Computed values

Calculations on AlLi$_{2}$NaAs$_{2}$ in I-42d with r2SCAN+rVV10 yield a calculated direct gap E$_{g}$^dir of 1.82 eV.
With HSE06+D3, we obtain for C$_{6}$H$_{6}$N$_{4}$ in P-1 a calculated direct gap E$_{g}$^dir of 4.19 eV, a ρ of 1.43 g/cm^3 and an energy above the convex hull of competing phases of 166 meV/atom.